rhombohedral PdTe in R3m / DFT (PBEsol) / lowest zone-center optical phonon frequency (negative if imaginary) 78.41 1/cm
Rb2MoF4Br2 in I4/mmm / DFT (PBEsol) / lowest zone-center optical phonon frequency (negative if imaginary) -78.28 1/cm